Computed values

DD-PBE0 on HSE06 geometries gives nickel incorporated on the silicon sublattice (Ni(Si)) in sinoite (disilicon dinitride oxide) (charge -2, spin 1, about C1 symmetry, nucleus: N with 2 Si at 1.64 to 1.65 Å and 1 Ni at 1.93 Å, 1.93 Å from the atom with the most spin) (remark: the sign means little, as η is near 1) a quadrupolar coupling constant C_Q for nitrogen-14 of 1.10 MHz.

TASK on r2SCAN geometries predicts that iodine-doped ZnSe (F-43m) with a dopant concentration of 3.4×10²⁰ atoms/cm³ (1.56% of the selenium replaced) (periodically doped with neutral impurities, r2SCAN cell parameters from before doping, excluding SOC) (remark: not checked against measurements) has an Ω_cell × rms electron–dopant matrix element M_kk′ for k and k′ 0.48 Å⁻¹ apart at 0.94 eV from the band edge of 40 eV Å³.

r2SCAN on HSE06 geometries predicts that the boron–magnesium complex (B(Al)–Mg(Al)) in wurtzite aluminium nitride (charge +1, spin 1, about Cs symmetry, nucleus: Al with 4 N at 1.87 to 1.91 Å, 6.03 Å from the atom with the most spin) has an aluminum-27 nuclear quadrupole coupling eQV_zz/h of 4.96 MHz and a N↑ − N↓ in the atom's Voronoi cell of -0.001 electrons.

DFT-PBEsol predicts that randomly distributed C_Ni substitutional defects in Al3Ni2 (No. 164) (Ni-site fraction 15%, overall site fraction 6.0/100) (remark: many defects may have changed form on relaxing; a cell changed shape, which a film might not allow) has a typical C–C nearest-neighbor distance of 3.20 Å, a typical nearest-neighbor distance from C to Ni of 3.24 Å, a typical nearest-neighbor distance from C to Al of 2.01 Å, a typical Ni–Ni nearest-neighbor distance of 2.65 Å, a typical nearest-neighbor distance from Ni to Al of 2.38 Å and a typical Al–Al nearest-neighbor distance of 2.69 Å.

ωB97X-D3(BJ) gives the reactant complex of the gas-phase insertion MoCl5 + GeH2 → Mo(GeH2Cl)Cl4 (doublet) a d(Mo–Cl) for the bond broken by the reaction of 2.54 Å, a Mo-Cl MBO (bond broken on reaction) of 0.58, a d(Mo–Ge) for the bond formed by the reaction of 3.18 Å, a Mo–Ge Mayer BO (bond made in the reaction) of 0.25, a d(Ge–Cl) for the bond formed by the reaction of 2.31 Å and a Ge–Cl Mayer BO (bond made in the reaction) of 0.65.

r2SCAN+rVV10 predicts that the reaction O-H* + MgCp2 → O-Mg(C5H5)* + CpH (first ligand exchange) on hydroxylated wz-ZnO(10-10) surface bearing 3.0 terminal and 3.0 bridging OH plus 3.0 H2O per nm² (A = 1.34 nm² per surface cell) (remark: this method missed its lab check on barriers; a higher saddle may lie on the way; other bonds change too) has a ΔE‡ (from the adsorbed state) of 0.47 eV, a ΔE‡ measured from the infinitely separated reactants of -0.96 eV, an energy barrier of the reverse surface reaction, from adsorbed products of 0.77 eV and a maximum uphill energy along the full pathway through desorption, from any state to any later one of 0.69 eV.

ωB97M-V//ωB97X-D3(BJ) predicts that the gas-phase ion-pair formation e⁻ + Co(CO)(NO)(PMe3) → Co(CO)(NO)⁻ + PMe3⁺ + e⁻ (remark: not checked against measurements; spin-contaminated) has a 0 K thermochemical threshold energy of 7.81 eV.

DFT-r2SCAN gives Be-substituted 3C-SiC (F-43m) at a doping level of 3.0×10²¹ atoms/cm³ (6.25% of Si lattice positions) (neutral dopants in a periodic supercell, lattice constants fixed at the undoped r2SCAN values, -43m site symmetry, without SOC) (remark: not checked against measurements; another form is close in energy, and other methods may prefer it) a Fermi energy below the valence band edge for jellium doping of the pure host to the same hole density of 0.427 eV.